{"formula": "gas-phase reaction RuO4 + Si(OH)(NH2)3 → RuO3(OSi(NH2)3)(OH)", "case": "second reactant: a molecular model of a silanol on nitride; surface modeled: silicon nitride", "xc": "r2SCAN-D4//ωB97X-D3(BJ)", "remark": "not checked against measurements; a species has a lower, rearranged form", "reaction enthalpy at 298 K [kJ/mol]": 71.0}
{"formula": "gas-phase reaction Ru(C6H6)(chd) → Ru(chd) + C6H6", "case": "chd: 1,3-cyclohexadiene", "xc": "ωB97M(2)//PBE0-D3(BJ)", "remark": "not checked against measurements; far from the other functionals", "reaction enthalpy at 298 K [kJ/mol]": 354.4}
{"formula": "gas-phase allyl/hydride exchange Ni(C3H5)Cp + AlH(CH3)2 → Ni(H)Cp + Al(CH2CHCH2)(CH3)2", "xc": "PW6B95-D3(BJ)//ωB97X-D3(BJ)", "remark": "not checked against measurements", "reaction enthalpy at 298 K [kJ/mol]": 76.4}
{"formula": "the gas-phase reaction ZrCpCl3 → ZrCl3 + Cp", "xc": "RPBE//PBE0-D3(BJ)", "remark": "not checked against measurements", "reaction enthalpy at 298 K [kJ/mol]": 340.9}